First-principles data

NH₃ overlayer on HfN(100) with both Hf and N exposed, supercell area of 1.03 nm² by r²SCAN+rVV10//rev-vdW-DF2 (remark: not checked against measurements; the program warned about an electronic state) -> mean adsorption energy per adsorbate (negative if bound) (1.0 per nm²) -1.17 eV, mean adsorption energy per adsorbate (negative if bound) (1.9 per nm²) -1.19 eV, mean adsorption energy per adsorbate (negative if bound) (2.9 per nm²) -1.17 eV, mean adsorption energy per adsorbate (negative if bound) (3.9 per nm²) -1.18 eV, mean adsorption energy per adsorbate (negative if bound) (4.9 per nm²) -1.15 eV, mean adsorption energy per adsorbate (negative if bound) (5.8 per nm²) -1.14 eV
amorphous SiO2 with 4.1 OH per nm², HCOOH adsorbed, 1.45 nm² cell by r²SCAN+rVV10 (remark: one patch of a glass that a learned potential made; the slab has a lower form) -> shortest distance from the molecule's O to the surface's H 1.73 Å, shortest distance from the molecule's H to the surface's O 1.77 Å, net Bader charge of the adsorbed molecule 0.01 e
H at an interstitial site in amorphous In-Ga-Zn oxide (In:Ga:Zn = 1:3:2 at. ratio), mean over 4 sites with 2 Zn around the site, Fermi level at the conduction band minimum, against ½H2 by HSE (remark: a learned potential made the glass; not checked against measurements) -> formation energy (charge -1, counting only the hydride at -1) 0.90 eV
one Zr atom on free-standing pristine monolayer h-BN, where it lands, in a periodic sheet of 72 atoms by HSE06+rVV10 on r²SCAN+rVV10 geometries -> highest filled level relative to the vacuum (on the atom's side) -3.44 eV, lowest empty level relative to the vacuum (on the atom's side) -2.01 eV